Calculated properties

According to r²SCAN+rVV10, tetragonal ZrP2S6 in P4_2/m has a ΔE_f of -0.80 eV per atom.